Calculated properties

According to PBEsol, a Zn atom occupying a Ga lattice site (ZnGa) in hexagonal Ga3Nb2Zr3 in #193 (sublattice concentration 1/12) has a density of states within about 0.4 eV of the Fermi level of 0.697 states/eV per atom.
At the PBE level, orthorhombic VNb2C3 in #71 shows a density of states within about 0.4 eV of the Fermi level of 0.499 states/eV per atom and an energy of mixing from NbC and VC in the Fm-3m structure of 53.75 meV/atom.
According to PBEsol, Nb has a density of states within about 0.4 eV of the Fermi level of 1.403 states/eV per atom.
At the r2SCAN level, monoclinic Ti5Hf2N7 in #12 shows a density of states within about 0.4 eV of the Fermi level of 0.389 states/eV per atom.